{"formula": "Zr3NbTi2Ge4", "sg": "Amm2", "case": "-1.6% biaxial strain in the (100) plane", "xc": "PBEsol+SOC", "calculated band gap [eV]": 0.00}
{"formula": "LiAgAl2Sn2Se8", "sg": "Imm2", "case": "+1.5% strain applied along the [001] axis", "xc": "r²SCAN", "volume [Å³/atom]": 23.7}
{"formula": "Sc2CoIn", "sg": "P4/mmm", "xc": "MACE-MPA-0 (machine-learned potential)", "bulk modulus [GPa]": 85}
{"formula": "alpha-zinc pyrovanadate", "xc": "r²SCAN", "remark": "doubtful", "mean electron effective mass [m_e]": 2.76}
{"formula": "Ta2Co", "sg": "I4/mcm", "case": "-1.5% uniaxial strain along [110]", "xc": "PBEsol+DMFT", "largest lasting moment of a d shell in the paramagnet [μB]": 0.096, "largest instantaneous moment of a d shell [μB]": 1.434, "mass enhancement of the quasiparticles": 1.076}
{"formula": "Bi3GaS3Te3", "sg": "Pm", "case": "+2.4% isotropic strain within the (001) plane", "xc": "r2SCAN+rVV10", "longest distance from Te to its first shell of neighbours [Å]": 3.071, "strain normal to the (001) plane [%]": -2.866}
{"formula": "RuCo3Ni3", "sg": "R3m", "case": "+0.75% isotropic strain within the (0001) plane", "xc": "r²SCAN", "spin polarisation near the Fermi level [%]": -55.72, "largest spin moment on one atom [μB]": 2.012, "energy relative to the unstrained cell [meV/atom]": 1.686, "mean in-plane stress, positive in tension [GPa]": 3.218}
{"formula": "KSc2NbO6", "sg": "R3", "xc": "HSE06+BSE", "binding energy of the lowest direct exciton [eV]": 0.905, "energy of the lowest bright exciton [eV]": 4.268, "onset of strong absorption (10 per μm) [eV]": 4.294, "reflectance at 589 nm [%]": 14.07, "refractive index at 589 nm": 2.200}
{"formula": "Rh4InAl3", "sg": "P4/mmm", "xc": "r²SCAN", "density of states within about 0.2 eV of the Fermi level [states/eV per atom]": 0.327}
{"formula": "CoRu5Sn6", "sg": "C2/m", "case": "+1.2% isotropic strain within the (001) plane", "xc": "r²SCAN", "remark": "doubtful", "energy relative to the unstrained cell [meV/atom]": 3.704, "mean in-plane stress, positive in tension [GPa]": 2.417}
{"formula": "ZrGaAl2", "sg": "P4/mmm", "xc": "HSE", "lowest optical phonon at the zone centre (negative if imaginary) [cm⁻¹]": 137.8}
{"formula": "Li3CrH6", "sg": "C2/m", "xc": "GGA-PBEsol", "volume [Å³/atom]": 8.0}
{"formula": "Ni2TiO4", "sg": "Fd-3m", "xc": "GGA-PBEsol", "hole mass (harmonic mean over directions) [m_e]": 1.680, "largest spin moment on one atom [μB]": 1.497}
{"formula": "Mg4CuGa", "sg": "I422", "case": "under 2 GPa pressure", "xc": "WC", "volume [Å³/atom]": 18.2}
{"formula": "CoCu11", "sg": "C2/m", "xc": "HSE", "net magnetic moment [μB/atom]": 0.17}
{"formula": "Hg2Zn4SeTe5", "sg": "P3m1", "xc": "GGA-PBEsol", "formation energy [eV/atom]": -0.33}